Simulation summary

- Sn5Ge4Si (I-4): r²SCAN density 5.322 g/cm³, mean distance to the nearest neighbour 2.631 Å, lattice constant a 9.655 Å, lattice constant c 6.106 Å, mean distance from Ge to its 4 nearest neighbours 2.652 Å, mean distance from Sn to its 4 nearest neighbours 2.644 Å
- AlYO₂S (P4mm): MACE-MPA-0+D3(BJ) (machine-learned potential) volume 14.4 Å³/atom